Computed values

compound  symmetry  functional  result
monoclinic Mo₁₅N₁₆  Cm, monoclinic  DFT (r2SCAN)  states at the Fermi level per eV per atom of its element (Mo 4d) 0.49; states at the Fermi level per eV per atom of its element (N 2p) 0.11
monoclinic GeSb₂TeY₄  P2/m, monoclinic  r2SCAN+rVV10  states at the Fermi level per eV per atom of its element (Y 4d) 0.17; states at the Fermi level per eV per atom of its element (Ge 4s) 0.001; states at the Fermi level per eV per atom of its element (Ge 4p) 0.21; states at the Fermi level per eV per atom of its element (Sb 5s) 0.001; states at the Fermi level per eV per atom of its element (Sb 5p) 0.11; states at the Fermi level per eV per atom of its element (Te 5s) 0.00
monoclinic Fe₄Mn₈Y  Cm, monoclinic  DFT (r2SCAN)  states at the Fermi level per eV per atom of its element (Y 4d) 0.65; states at the Fermi level per eV per atom of its element (Mn 3d) 0.52; states at the Fermi level per eV per atom of its element (Fe 3d) 0.71
monoclinic Mo₂Ta₅Ti₅  C2/m, monoclinic  DFT (r2SCAN)  states at the Fermi level per eV per atom of its element (Ti 3d) 1.29; states at the Fermi level per eV per atom of its element (Ta 5d) 0.82; states at the Fermi level per eV per atom of its element (Mo 4d) 0.66
tetragonal Hf₄MnPd₁₅  P4/mmm, tetragonal  DFT (r2SCAN)  states at the Fermi level per eV per atom of its element (Hf 5d) 0.19; states at the Fermi level per eV per atom of its element (Mn 3d) 0.15; states at the Fermi level per eV per atom of its element (Pd 4d) 0.064
tetragonal AlPd₅Si  P4/mmm, tetragonal  DFT (r2SCAN)  states at the Fermi level per eV per atom of its element (Pd 4d) 0.15; states at the Fermi level per eV per atom of its element (Al 3p) 0.19; states at the Fermi level per eV per atom of its element (Si 3p) 0.35
tetragonal CoMnSi₂Zr  I4̄m2, tetragonal  DFT (r2SCAN)  states at the Fermi level per eV per atom of its element (Zr 4d) 0.53; states at the Fermi level per eV per atom of its element (Mn 3d) 0.35; states at the Fermi level per eV per atom of its element (Co 3d) 0.45; states at the Fermi level per eV per atom of its element (Si 3p) 0.11
orthorhombic Al₁₉Ni₅Y₃  Cmcm, orthorhombic  DFT (r2SCAN)  states at the Fermi level per eV per atom of its element (Y 4d) 0.44; states at the Fermi level per eV per atom of its element (Ni 3d) 0.19; states at the Fermi level per eV per atom of its element (Al 3p) 0.18
Sc3Rh4Ga8  Fm-3m  DFT (r2SCAN)  states at the Fermi level per eV per atom of its element (Sc 3d) 0.62; states at the Fermi level per eV per atom of its element (Rh 4d) 0.34; states at the Fermi level per eV per atom of its element (Ga 4s) 0.056; states at the Fermi level per eV per atom of its element (Ga 4p) 0.20
tetragonal Ga₅Ir₄Ni  P4/mmm, tetragonal  DFT (r2SCAN)  states at the Fermi level per eV per atom of its element (Ni 3d) 0.75; states at the Fermi level per eV per atom of its element (Ir 5d) 0.41; states at the Fermi level per eV per atom of its element (Ga 4s) 0.061; states at the Fermi level per eV per atom of its element (Ga 4p) 0.12
cubic InZnZr₆  Pm3̄, cubic  DFT (r2SCAN)  states at the Fermi level per eV per atom of its element (Zr 4d) 0.41; states at the Fermi level per eV per atom of its element (Zn 3d) 0.008; states at the Fermi level per eV per atom of its element (In 5s) 0.028; states at the Fermi level per eV per atom of its element (In 5p) 0.11
Ti2Fe3Ir  P63/mmc  DFT (r2SCAN)  states at the Fermi level per eV per atom of its element (Ti 3d) 1.07; states at the Fermi level per eV per atom of its element (Fe 3d) 0.69; states at the Fermi level per eV per atom of its element (Ir 5d) 0.63
tetragonal Ir₂LaTiZn  I4̄m2, tetragonal  DFT (r2SCAN)  states at the Fermi level per eV per atom of its element (La 5d) 0.53; states at the Fermi level per eV per atom of its element (La 4f) 0.070; states at the Fermi level per eV per atom of its element (Ti 3d) 0.87; states at the Fermi level per eV per atom of its element (Ir 5d) 0.21; states at the Fermi level per eV per atom of its element (Zn 3d) 0.012
monoclinic Bi₆PtRh  C2/m, monoclinic  r2SCAN+rVV10  states at the Fermi level per eV per atom of its element (Rh 4d) 0.80; states at the Fermi level per eV per atom of its element (Pt 5d) 0.45; states at the Fermi level per eV per atom of its element (Bi 6s) 0.096; states at the Fermi level per eV per atom of its element (Bi 6p) 0.40
tetragonal Al₂Au₇Mg  I4/mmm, tetragonal  DFT (r2SCAN)  states at the Fermi level per eV per atom of its element (Au 5d) 0.074; states at the Fermi level per eV per atom of its element (Al 3p) 0.39
Pd13Al5  C2/m  DFT (r2SCAN)  states at the Fermi level per eV per atom of its element (Pd 4d) 0.18; states at the Fermi level per eV per atom of its element (Al 3p) 0.22
orthorhombic La₆Mg₅Zn  Cmmm, orthorhombic  DFT (r2SCAN)  states at the Fermi level per eV per atom of its element (La 5d) 1.58; states at the Fermi level per eV per atom of its element (La 4f) 0.12; states at the Fermi level per eV per atom of its element (Zn 3d) 0.019
Tl2CaIrO6  P21/c  DFT (r2SCAN)  states at the Fermi level per eV per atom of its element (Tl 6s) 0.077; states at the Fermi level per eV per atom of its element (Tl 6p) 0.042; states at the Fermi level per eV per atom of its element (Ca 3d) 0.019; states at the Fermi level per eV per atom of its element (Ir 5d) 0.88; states at the Fermi level per eV per atom of its element (O 2p) 0.12
orthorhombic ordered Hf₀.₅Zr₀.₅Ge  Pmc2₁, orthorhombic  DFT (r2SCAN)  states at the Fermi level per eV per atom of its element (Hf 5d) 0.25; states at the Fermi level per eV per atom of its element (Zr 4d) 0.28; states at the Fermi level per eV per atom of its element (Ge 4s) 0.008; states at the Fermi level per eV per atom of its element (Ge 4p) 0.048
orthorhombic Ga₄LaY₂  Immm, orthorhombic  DFT (r2SCAN)  states at the Fermi level per eV per atom of its element (La 5d) 0.67; states at the Fermi level per eV per atom of its element (La 4f) 0.080; states at the Fermi level per eV per atom of its element (Y 4d) 0.98; states at the Fermi level per eV per atom of its element (Ga 4s) 0.018; states at the Fermi level per eV per atom of its element (Ga 4p) 0.21
monoclinic RhSSe₂Y₄  P2/m, monoclinic  DFT (r2SCAN)  states at the Fermi level per eV per atom of its element (Y 4d) 0.94; states at the Fermi level per eV per atom of its element (Rh 4d) 0.29; states at the Fermi level per eV per atom of its element (Se 4p) 0.084; states at the Fermi level per eV per atom of its element (S 3p) 0.066
orthorhombic AgBi₃O₆  Cmc2₁, orthorhombic  DFT (r2SCAN)  states at the Fermi level per eV per atom of its element (Ag 4d) 0.11; states at the Fermi level per eV per atom of its element (Bi 6s) 0.12; states at the Fermi level per eV per atom of its element (Bi 6p) 0.015; states at the Fermi level per eV per atom of its element (O 2p) 0.18
orthorhombic BiSnTi  Fddd, orthorhombic  DFT (r2SCAN)  states at the Fermi level per eV per atom of its element (Ti 3d) 0.74; states at the Fermi level per eV per atom of its element (Sn 5s) 0.014; states at the Fermi level per eV per atom of its element (Sn 5p) 0.29; states at the Fermi level per eV per atom of its element (Bi 6s) 0.009; states at the Fermi level per eV per atom of its element (Bi 6p) 0.29
orthorhombic GaSe₃SnTl  Cmcm, orthorhombic  r2SCAN+rVV10  states at the Fermi level per eV per atom of its element (Se 4p) 0.007
orthorhombic Ga₄Pd₂Sr  Pnma, orthorhombic  DFT (r2SCAN)  states at the Fermi level per eV per atom of its element (Sr 4d) 0.33; states at the Fermi level per eV per atom of its element (Pd 4d) 0.16; states at the Fermi level per eV per atom of its element (Ga 4s) 0.044; states at the Fermi level per eV per atom of its element (Ga 4p) 0.29
hexagonal NiZn₃Zr₂  P6₃/mmc, hexagonal  DFT (r2SCAN)  states at the Fermi level per eV per atom of its element (Zr 4d) 1.36; states at the Fermi level per eV per atom of its element (Ni 3d) 0.79; states at the Fermi level per eV per atom of its element (Zn 3d) 0.018
tetragonal Au₂Ca₅In  I4/mcm, tetragonal  DFT (r2SCAN)  states at the Fermi level per eV per atom of its element (Ca 3d) 0.41; states at the Fermi level per eV per atom of its element (Au 5d) 0.033; states at the Fermi level per eV per atom of its element (In 5s) 0.019; states at the Fermi level per eV per atom of its element (In 5p) 0.69
orthorhombic B₂Hf₂Zn  Cmmm, orthorhombic  DFT (r2SCAN)  states at the Fermi level per eV per atom of its element (Hf 5d) 0.34; states at the Fermi level per eV per atom of its element (Zn 3d) 0.010; states at the Fermi level per eV per atom of its element (B 2p) 0.078
Ca2AgGa7  P-4m2  DFT (r2SCAN)  states at the Fermi level per eV per atom of its element (Ca 3d) 0.22; states at the Fermi level per eV per atom of its element (Ag 4d) 0.066; states at the Fermi level per eV per atom of its element (Ga 4s) 0.033; states at the Fermi level per eV per atom of its element (Ga 4p) 0.21
hexagonal C₂SbZnZr₄  P6̄m2, hexagonal  DFT (r2SCAN)  states at the Fermi level per eV per atom of its element (Zr 4d) 0.67; states at the Fermi level per eV per atom of its element (Zn 3d) 0.016; states at the Fermi level per eV per atom of its element (C 2p) 0.12; states at the Fermi level per eV per atom of its element (Sb 5s) 0.027; states at the Fermi level per eV per atom of its element (Sb 5p) 0.56
hexagonal Al₃CoZr₂  P6₃/mmc, hexagonal  DFT (r2SCAN)  states at the Fermi level per eV per atom of its element (Zr 4d) 0.70; states at the Fermi level per eV per atom of its element (Co 3d) 0.51; states at the Fermi level per eV per atom of its element (Al 3p) 0.11
YSe2  P4/nmm  DFT (r2SCAN)  states at the Fermi level per eV per atom of its element (Y 4d) 0.040; states at the Fermi level per eV per atom of its element (Se 4p) 0.16